gas-phase dissociation SnMe(OH)3 → Sn(OH)3 + CH3 | ωB97M-V//ωB97X-D3(BJ) (remark: not checked against measurements) | bond dissociation energy at 0 K: 2.94 eV
gas-phase dissociation HfCpBr2 → HfCpBr + Br | ωB97M-V//ωB97X-D3(BJ) (remark: not checked against measurements; a ground state's spin is unsure; spin-contaminated) | bond dissociation energy at 0 K: 4.44 eV
gas-phase dissociation ZrCpMe2 → ZrMe2 + Cp | CCSD(T)//ωB97X-D3(BJ) (remark: not checked against measurements; a ground state's spin is unsure) | bond dissociation energy at 0 K: 4.75 eV
CBr3I → CBr2I + Br (gas phase) | r2SCAN-D4//ωB97X-D3(BJ) (remark: not checked against measurements) | bond dissociation energy at 0 K: 2.06 eV